Computed values

## a-HfO$_2$ functionalized with OH at 6.7 groups/nm², surface Hf atom (bonded to 7 O, and to F of the adsorbate; 1.6 Å below the adsorbate-free surface's top heavy atom) beside intact adsorbed SiF2, coverage 0.84 per nm²
PBEsol ΔSCF on r2SCAN+rVV10 geometries results
remark: its lab check passed, but had no case like this; one small patch, and a learned potential made the glass; its calibration, in a metal, may not carry over; less sure for a transition metal in a compound
E$_B$(Hf 4f7/2) (adsorbate-free surface E$_{vac}$ = 0, calibrated to one experimental line): 21.11 eV